Simulation summary

Formula  Space group  Case  Method  Result
Sr2CaMoN4  Pmn21  neutral Sr interstitial, 32-atom cell, from the pure elements  PET-OMat-S (machine-learned potential)  formation energy 2.30 eV
hexagonal AuCl2K (11-20)  P63/mmc  d_slab = 9.9 Å  hybrid DFT (HSE06)  E_vac − E_CBM 2.06 eV